Computed values

Calculations on the MgNiIn (100) surface (space group Pnma) (12.8 Å thick film) with PBEsol yield a surface energy γ of 1.21 J/m2.
Calculations on InSeO3F (space group P21/m) with HSE06 yield an E_form of -1.43 eV/atom.
Calculations on MnRhNiGa (space group F-43m) with r2SCAN yield a near-Fermi-level density of states (DOS, window half-width ≈ 0.2 eV) of 0.278 states/eV per atom, a mean Fermi speed of 6.849 10⁵ m/s, a spin polarization ratio near the Fermi energy of 34.14 % and a max. atomic spin moment m_s of 3.858 μB.
With r2SCAN, we obtain for the rock-salt BaPo (110) surface (5.0 Å thick film) an E_vac − E_CBM of 1.95 eV.
With HSE06, we obtain for Ag2CdSiSTe3 (space group P1) a cell volume per atom of 29.2 A^3/atom.
Calculations on Mo_Bi in anti-ThCr2Si2-type La2BiO2 (site fraction 1/5) with PBEsol yield a near-Fermi-level density of states (DOS, window half-width ≈ 0.4 eV) of 0.220 states/eV per atom, a spin polarization ratio near the Fermi energy of -24.16 %, a net magnetic moment of the simulation cell (spin only) of 3.885 μB and a max. atomic spin moment m_s of 3.333 μB.
Calculations on La2YGaN (space group P4/mmm) with v2-sregTM yield a near-Fermi-level density of states (DOS, window half-width ≈ 0.4 eV) of 0.513 states/eV per atom.
Calculations on O_N in ZnPbTi4N2 (space group P-6m2) (25% O-doped) with LDA (VWN) yield a near-Fermi-level density of states (DOS, window half-width ≈ 0.4 eV) of 0.626 states/eV per atom.
Calculations on a neutral Pd-on-Sc antisite (14-fold site) in Sc3PdAg2 (space group P4/mmm) (24-atom cell, from the pure elements) with HSE06 (remark: doubtful: it includes the strain energy of another functional's geometry) yield an E_f of 0.01 eV.
Calculations on Nb4Co5Sb5 (space group I-4) with r2SCAN yield a theoretical largest energy gap near the Fermi level of 1.181 eV and a theoretical energy gap between occupied and unoccupied states of 1.181 eV.
With mBEEF, we obtain for WAl (space group Fd-3m) a near-Fermi-level density of states (DOS, window half-width ≈ 0.2 eV) of 0.244 states/eV per atom and a mean Fermi speed of 4.545 10⁵ m/s.
With HLE17, we obtain for Ti substituting for Ge in GeAs2Te4 (space group R-3m) (1 in 4) a net magnetic moment of the simulation cell (spin only) of 1.999 μB and a max. atomic spin moment m_s of 1.480 μB.
With PBEsol+DMFT, we obtain for the MoPtNi2 (100) surface (space group I-4m2) (7.3 Å thick film) a largest paramagnetic-state d-shell local moment at long times of 0.430 μB, a maximum equal-time d-shell moment of 1.914 μB and a m*/m_band of 1.366.
With PBEsol, we obtain for a (010)-oriented slab of CN (t ≈ 11 Å, outermost C atoms replaced with Si) a ⟨d_NN⟩ of 1.452 Å, a thickness t measured between outermost atomic centres of 9.874 Å and a shortest interatomic distance between a substituted site and the remainder of the film of 1.670 Å.
With r2SCAN, we obtain for the (100) surface of YScInN3 (space group P4/nmm) (9.9 Å film) an E_vac − E_VBM of 3.84 eV.
With r2SCAN+SOC, we obtain for the Zr3Ti3Ge2Si (10-10) surface (space group P-62m) (6.1 Å thick film) a near-Fermi-level density of states (DOS, window half-width ≈ 0.2 eV) of 1.226 states/eV per atom.
Calculations on the InGaO2 (11-20) surface (space group R-3m) (4.5 Å thick film) with LDA (remark: doubtful: it includes the strain energy of another functional's geometry) yield a surface energy γ of 1.47 J/m2.
Calculations on a (100)-oriented slab of Au3InGaSb (~8 Å thick, indexed on the ordered crystal's axes, outermost In replaced by Pb) with PBEsol yield a ⟨d_NN⟩ of 2.663 Å, a thickness t measured between outermost atomic centres of 6.989 Å and a shortest interatomic distance between a substituted site and the remainder of the film of 2.781 Å.
With HSE06, we obtain for the (101) surface of Ba8Mg (space group I4/mmm) (9.0 Å film) a theoretical bandgap energy of 0.00 eV.
With HSE06, we obtain for Co2PtNi8 (space group C2/m) (remark: doubtful: it includes the strain energy of another functional's geometry) an E_form of -0.12 eV/atom.
With PET-OMAD-S (machine-learned potential), we obtain for Hf6SnC (space group R-3) an elastic constant C44 of 62.49 GPa, a Poisson's ratio (Voigt–Reuss–Hill average) of 0.270, a polycrystalline longitudinal sound velocity of 3.970 km/s, a transverse wave speed c_T in a polycrystalline solid of 2.230 km/s and a Debye temperature from elastic constants of 273.9 K.
Calculations on the SrRhZn (110) surface (space group Pnma) (7.7 Å thick film) with PBEsol yield a surface energy γ of 1.03 J/m2.
Calculations on Sc2GaF9 (space group P-3m1) with r2SCAN yield a Debye temperature from elastic constants of 541.3 K.
Calculations on the Sr2LaTe3 (10-10) surface (space group P-3m1) (11.9 Å thick film) with PBEsol yield a near-Fermi-level density of states (DOS, window half-width ≈ 0.2 eV) of 0.512 states/eV per atom.
Calculations on Zr5TiZn4 (space group P4/mmm) with PBEsol yield a near-Fermi-level density of states (DOS, window half-width ≈ 0.2 eV) of 0.771 states/eV per atom.
With PET-OMat-S (machine-learned potential), we obtain for a neutral W vacancy in WPt5 (space group Cmmm) (36-atom cell, Pt-rich) an E_f of -0.13 eV.
Calculations on a two-dimensional crystal of In2Ga2S3Se (space group Cm) (1 ML) with rev-vdW-DF2 yield a theoretical bandgap energy of 1.83 eV.
Calculations on the Heusler DyPd2In (110) surface (4.7 Å thick film) with PBEsol+SOC yield a surface energy γ of 0.90 J/m2.
Calculations on the HfGeO4 (100) surface (space group P4/nbm) (7.6 Å thick film) with HSE06 yield an E_vac − E_CBM of 3.33 eV.
With PET-OMat-S (machine-learned potential), we obtain for Sc2Ni3Si (space group P63/mmc) a bulk modulus K of 140 GPa.
Calculations on a (101)-oriented slab of Ta5W4Zn (~13 Å slab cut parallel to {510} of the cubic parent structure, with V occupying the outermost Ta sites) with PBEsol yield a near-Fermi-level density of states (DOS, window half-width ≈ 0.2 eV) of 0.741 states/eV per atom, a spin polarization ratio near the Fermi energy of 9.24 % and a max. atomic spin moment m_s of 1.608 μB.
Calculations on Sn substituting for Si (site 1 of 2) in Zr2Si (space group P31m) (1 in 9) with HSE06 yield a near-Fermi-level density of states (DOS, window half-width ≈ 0.4 eV) of 0.515 states/eV per atom.